Calculations on crystalline NbZrN2 on amorphous Al2O3 with 7 O/nm² between them with r2SCAN with HSE06 band edges (remark: a learned potential made the glass; doubtful) yield an EF − Ev at the interface of 3.064 eV.
Calculations on largely disordered Pb3Ni/a-ZrO2 with r2SCAN with HSE06 band edges (remark: a learned potential made the glass; doubtful) yield an EF − Ev at the interface of 3.882 eV.
Calculations on crystalline W3TaN4/a-HfO2, interfacial oxygen 2 nm⁻² with r2SCAN with HSE06 band edges (remark: a learned potential made the glass; doubtful) yield an EF − Ev at the interface of 3.019 eV.
With r2SCAN with HSE06 band edges, we obtain for BiTi/a-ZrO2 (remark: a learned potential made the glass; doubtful) an EF − Ev at the interface of 3.997 eV.
With r2SCAN with HSE06 band edges, we obtain for Mo3Cr/a-ZrO2 (remark: a learned potential made the glass; doubtful) an EF − Ev at the interface of 3.846 eV.
Calculations on amorphous Zr0.7Hf0.3O1.22N0.52 on 4H-SiC with r2SCAN with hybrid band edges (remark: a learned potential made the glass) yield a hole barrier height of 1.01 eV.
With r2SCAN with HSE06 band edges, we obtain for crystalline Ta3NbC4/a-ZrO2, interfacial oxygen 4.5 nm⁻² (remark: a learned potential made the glass; doubtful) an EF − Ev at the interface of 4.08 eV.
Calculations on a film of a-AlGaO3 on 4H-SiC with r2SCAN with hybrid band edges (remark: a learned potential made the glass) yield a hole barrier height of 2.776 eV.